Calculated properties

Within scalar-relativistic r2SCAN, a system of two uncharged S atoms in free space (lowest state found, impact parameter b = 0, vs. Ecm) (remark: not checked against measurements) is found to have a turning-point distance for a collision energy of 1 eV of 1.476 angstrom, a turning-point distance for a collision energy of 3 eV of 1.431 angstrom, a turning-point distance for a collision energy of 10 eV of 1.325 angstrom, a turning-point distance for a collision energy of 30 eV of 1.163 angstrom, a turning-point distance for a collision energy of 100 eV of 0.918 angstrom and a turning-point distance for a collision energy of 300 eV of 0.651 angstrom.
Within scalar-relativistic r2SCAN, an isolated pair of neutral C and Sb atoms (lowest electronic state found, head-on collision, by centre-of-mass energy) (remark: not checked against measurements) is found to have a turning-point distance for a collision energy of 1000 eV of 0.4298 angstrom and a turning-point distance for a collision energy of 3000 eV of 0.273 angstrom.
Within scalar-relativistic Hartree-Fock, the Sr–Xe pair (neutral atoms, isolated) (lowest state found, impact parameter b = 0, vs. Ecm) (remark: not checked against measurements) is found to have a turning-point distance for a collision energy of 1 eV of 3.011 angstrom, a turning-point distance for a collision energy of 3 eV of 2.532 angstrom, a turning-point distance for a collision energy of 10 eV of 2.094 angstrom, a turning-point distance for a collision energy of 30 eV of 1.714 angstrom, a turning-point distance for a collision energy of 100 eV of 1.307 angstrom and a turning-point distance for a collision energy of 300 eV of 0.981 angstrom.
Within scalar-relativistic Hartree-Fock, an isolated pair of neutral Li and K atoms (lowest electronic state found, head-on collision, by centre-of-mass energy) (remark: not checked against measurements) is found to have a turning-point distance for a collision energy of 1 eV of 2.354 angstrom, a turning-point distance for a collision energy of 3 eV of 1.768 angstrom, a turning-point distance for a collision energy of 10 eV of 1.299 angstrom, a turning-point distance for a collision energy of 30 eV of 0.983 angstrom, a turning-point distance for a collision energy of 100 eV of 0.644 angstrom and a turning-point distance for a collision energy of 300 eV of 0.4192 angstrom.